DFT results

cubic boron nitride (BN) (F-43m), native N interstitial, charge +1, D2d symmetry, atom: the defect's N, with 1 N and 2 B as neighbours / r²SCAN / on-site force constant along the stiffest axis (all other atoms fixed) 84.5 eV/Å² / self-force constant along the middle principal axis with the rest of the lattice frozen 40.8 eV/Å² / on-site force constant along the softest direction (all other atoms fixed) 16.2 eV/Å²
2H-moly disulfide, Cl-on-S substitution next to H in an interstitial position, 2H polytype, at the measured lattice, charge -1, Cs symmetry, atom: the defect's H, with 2 Mo and 1 Cl as neighbours / r²SCAN / on-site force constant along the stiffest axis (all other atoms fixed) 6.57 eV/Å² / self-force constant along the middle principal axis with the rest of the lattice frozen 5.28 eV/Å² / on-site force constant along the softest direction (all other atoms fixed) 2.36 eV/Å² / harmonic ZPE(H) − ZPE(D) 60 meV